First-principles data

Crystal; Theory; Electron density-of-states effective mass [m₀]; Effective density of states in the conduction band at 300 K [cm^-3]; Energy separation to the next conduction band [eV]; Effective mass (holes) [m₀]; DOS effective mass m*_DOS (holes) [m₀]; Nv at 300 K [cm^-3]
tetragonal perovskite potassium niobate; r2SCAN; 1.0; 2.6e+19; 0.68; 1.7; 3.7; 1.8e+20